First-principles data

crystal, symmetry, functional, worst-axis resistivity scaling figure of merit ρ0 × λ [×10⁻¹⁶ Ω m²], current spin polarisation P [%]
AgPt₉Pd₂, P4/mmm, r2SCAN meta-GGA, 7.66, 5